Calculated properties

When ZnRh$_{2}$SnO$_{6}$ [Cm, no. 8] is calculated with r²SCAN+rVV10, the magnetic moment is 0.0 μB per atom. When TiTa$_{7}$Fe$_{4}$Ir$_{6}$Sn$_{8}$ [P-4m2, no. 115] is calculated with r²SCAN, the modulus of elasticity in shear is 84 GPa and the E-modulus is 219 GPa. We ran r²SCAN+rVV10 on MgRu$_{2}$Te$_{5}$ [Imm2, no. 44] and found that its average volume per atom is 24 Å³/atom. We ran r²SCAN on YWN$_{3}$ [Pnma, no. 62] (NM calculation) and found that its heat of formation is -1.2 eV per atom. When NaZnAlN$_{2}$ [P2$_{1}$/c, no. 14] is calculated with r²SCAN, the magnetic moment is 0.0 μB per atom. We ran r²SCAN+rVV10 on Sb$_{2}$SiS$_{6}$ [C2/c, no. 15] and found that its heat of formation is -0.4 eV per atom. We ran r²SCAN+rVV10 on Cr$_{2}$InAs$_{3}$ [Pmn2$_{1}$, no. 31] and found that its mass per unit volume is 6.13 g/cm3, its E$_{hull}$ (compound itself excluded from the hull) is 93 meV atom⁻¹, its cohesive energy of the solid is 3.52 eV per atom and its N(E$_{F}$) is 0.15 per eV per atom. We ran r²SCAN on ZnSc$_{2}$S$_{4}$ [Imma, no. 74] and found that its mass per unit volume is 3.25 g/cm3, its E$_{hull}$ (compound itself excluded from the hull) is 29 meV atom⁻¹ and its cohesive energy of the solid is 4.86 eV per atom. We ran r²SCAN+U+rVV10 on AgMnSbO$_{4}$F$_{2}$ [P-1, no. 2] and found that its highest magnetic moment on any atom is 2.67 μB, its magnetization is 0.00 T and its energy advantage of parallel spin alignment over the best alternative arrangement is -1 meV per magnetic atom. When LaBi$_{5}$O$_{9}$ [Cm, no. 8] is calculated with r²SCAN+rVV10, the theoretical band gap E$_{g}$ is 1.5 eV. When LaAlSiS5 [P31] is calculated with r²SCAN+rVV10, the theoretical minimum direct energy gap is 2.94 eV. We ran r²SCAN+rVV10 on Zn2O(CN2) [C2/c] and found that its mass per unit volume is 4.28 g/cm3, its E$_{hull}$ (compound itself excluded from the hull) is 34 meV atom⁻¹ and its cohesive energy of the solid is 4.55 eV per atom.